Task: estimate the DFT (PBE) result for a neutral Ta-on-Mo antisite (next to 8 Al, 3 Cu and 1 Mo) in TaMo2Cu2Al6 in Cm (33-atom cell, from the pure elements).
Answer: E_form 0.07 eV

Task: estimate the r2SCAN meta-GGA result for the neutral Ti vacancy (V_Ti) in ordered Hf0.25Ti0.75N in Pm-3m, No. 221 (32-atom simulation cell, with respect to the elemental phases).
Answer: E_form 2.83 eV

Task: estimate the AM05 result for the neutral S vacancy (V_S) in zinc monosulfide in I-4m2, No. 119 (-1.2% biaxial (001) strain, 32-atom supercell, S-rich conditions) (remark: doubtful: it includes the strain energy of another functional's geometry).
Answer: E_form 3.97 eV

Task: estimate the DFT (PBEsol) result for the neutral Ge vacancy (V_Ge) (next to 3 Ge and 1 Sn) in ordered Sn0.25Ge0.75 in R3m, No. 160 (supercell of 28 atoms, under tin-rich conditions).
Answer: E_form 1.56 eV

Q: What does MACE-MPA-0 (machine-learned potential) give for the neutral Mg vacancy (V_Mg) (3-fold site) in lithium magnesium bismuth arsenide (Li2Mg2BiAs) in Pmm2, No. 25 (36-atom simulation cell, with respect to the elemental phases)?
A: The E_form is 1.13 eV.

Task: estimate the DFT (PBE) result for the neutral C vacancy (V_C) (site 5 of 5) in aluminum hafnium zirconium carbide (Al4HfZrC5) in R3m, No. 160 (33-atom simulation cell, with respect to the elemental phases) (remark: doubtful: it includes the strain energy of another functional's geometry).
Answer: E_form 0.39 eV

Q: What does DFT (PBEsol) give for neutral In on the Sc site (In_Sc) in indium scandium aluminum nitride (InScAlN3) in P3m1, No. 156 (24-atom simulation cell, with respect to the elemental phases)?
A: The E_form is 4.74 eV.

Q: What does rSCAN give for the neutral As vacancy (V_As) (site 2 of 3) in In3Ga3PAs5 in Pmm2, No. 25 (24-atom simulation cell, with respect to the elemental phases) (remark: doubtful: it includes the strain energy of another functional's geometry)?
A: The E_form is 2.98 eV.

Task: estimate the r2SCAN meta-GGA result for the neutral N vacancy (V_N) (site 3 of 6) in ordered In0.5Sc0.5N in Cm, No. 8 (36-atom simulation cell, with respect to the elemental phases).
Answer: E_form 2.68 eV

Task: estimate the MACE-MPA-0 (machine-learned potential) result for a neutral Ga-on-In antisite in InGaZnO4 in R3m (28-atom cell, from the pure elements).
Answer: E_form -0.15 eV

Q: What does SevenNet-0 (machine-learned potential) give for neutral Pb on the Se site (Pb_Se) in rock salt lead monoselenide (supercell of 32 atoms, under lead-rich conditions)?
A: The E_form is 0.65 eV.

Task: estimate the DFT-LDA result for a neutral H interstitial defect (H_i) in rock salt yttrium monoselenide in Fm-3m, No. 225 (supercell of 32 atoms, under yttrium-rich conditions) (remark: doubtful: it includes the strain energy of another functional's geometry).
Answer: E_form -0.27 eV

Q: What does optB88-vdW give for the neutral I vacancy (V_I) in LiPbOI in C2/m, No. 12 (24-atom simulation cell, with respect to the elemental phases) (remark: doubtful: it includes the strain energy of another functional's geometry)?
A: The E_form is 3.50 eV.

Task: estimate the PET-OMat-S (machine-learned potential) result for a neutral Mo self-interstitial (Mo_i) in ordered W0.25Mo0.75Te2 in Pmm2, No. 25 (24-atom simulation cell, with respect to the elemental phases) (remark: doubtful: it includes the strain energy of another functional's geometry).
Answer: E_form 3.44 eV

Q: What does MACE-MPA-0 (machine-learned potential) give for a neutral Pt vacancy in ZrPtSi2 in Pmn21 (32-atom cell, from the pure elements)?
A: The E_form is 1.75 eV.

Task: estimate the MACE-MPA-0 (machine-learned potential) result for a neutral Ge vacancy (site 3 of 5) in SiGe in Cm (30-atom cell, Si-rich).
Answer: E_form 2.54 eV

Q: What does DFT (PBEsol) give for a neutral Sb vacancy in InGa2SbAs2 in P3m1 (24-atom cell, from the pure elements)?
A: The E_form is 2.47 eV.

Task: estimate the DFT (PBE) result for a neutral Ge-on-Si antisite (site 1 of 5) in Ge3Si5 in Cm (32-atom cell, Si-rich) (remark: doubtful: it includes the strain energy of another functional's geometry).
Answer: E_form 0.01 eV

Task: estimate the DFT (PBE) result for a neutral Zn vacancy in Cd2HgZnSe4 in P3m1 (32-atom cell, from the pure elements).
Answer: E_form 2.92 eV

Task: estimate the DFT (PBEsol) result for a neutral C vacancy (site 2 of 3) in Hf4TiC5 in R-3m (40-atom cell, from the pure elements).
Answer: E_form 1.43 eV

Q: What does PBE+D3(BJ) give for a neutral O vacancy (site 3 of 4) in CdCu3O4 in P3m1 (32-atom cell, from the pure elements) (remark: doubtful: it includes the strain energy of another functional's geometry)?
A: The E_form is 1.20 eV.

Task: estimate the vdW-DF-C09 result for the neutral Se vacancy (V_Se) in pyrite-type palladium diselenide (supercell of 24 atoms, under palladium-rich conditions) (remark: doubtful: it includes the strain energy of another functional's geometry).
Answer: E_form 0.82 eV

Q: What does MACE-MPA-0 (machine-learned potential) give for neutral Pb on the Sn site (Pb_Sn) in lead metastannate in R3c, No. 161 (30-atom simulation cell, with respect to the elemental phases)?
A: The E_form is 2.46 eV.

Task: estimate the SevenNet-0 (machine-learned potential) result for neutral Zn on the Mg site (Zn_Mg) (site 2 of 3) in ordered Mg0.375Zn0.625O in P3m1, No. 156 (48-atom simulation cell, with respect to the elemental phases).
Answer: E_form 2.38 eV

Task: estimate the DFT (PBEsol) result for the neutral Al vacancy (V_Al) (next to 9 Al and 5 Ru) in intermetallic Ru2Al3 in I4/mmm, No. 139 (supercell of 25 atoms, under aluminum-rich conditions).
Answer: E_form 3.12 eV

Q: What does rev-vdW-DF2 give for a neutral W-on-Se antisite (site 4 of 4) in NbWMo2Se8 in P-6m2 (36-atom cell, from the pure elements)?
A: The E_form is 5.34 eV.

Task: estimate the DFT-LDA result for a neutral As-on-P antisite (site 3 of 4) in In4GaP4As in Cm (30-atom cell, from the pure elements) (remark: doubtful: it includes the strain energy of another functional's geometry).
Answer: E_form -0.18 eV

Q: What does DFT (PBE) give for the neutral Ag vacancy (V_Ag) in silver copper aluminum oxide (AgCuAl2O4) in P-6m2, No. 187 (32-atom simulation cell, with respect to the elemental phases)?
A: The E_form is 0.70 eV.

Q: What does DFT (PBE) give for a neutral Ru-on-Rh antisite in Ru3Rh in P-6m2 (36-atom cell, Ru-rich)?
A: The E_form is -0.05 eV.

Q: What does DFT (PBEsol) give for a neutral F interstitial in cubic SrF2 in Fm-3m (24-atom cell, F-rich)?
A: The E_form is 0.72 eV.

Task: estimate the SevenNet-0 (machine-learned potential) result for the neutral Ga vacancy (V_Ga) in aluminum gallium arsenide (Al2GaAs3) in Cc, No. 9 (36-atom simulation cell, with respect to the elemental phases).
Answer: E_form 2.15 eV

Task: estimate the DFT (PBEsol) result for neutral C on the Si site (C_Si) (site 2 of 2) in ordered Ge0.5Si0.5C in P3m1, No. 156 (32-atom simulation cell, with respect to the elemental phases).
Answer: E_form 4.28 eV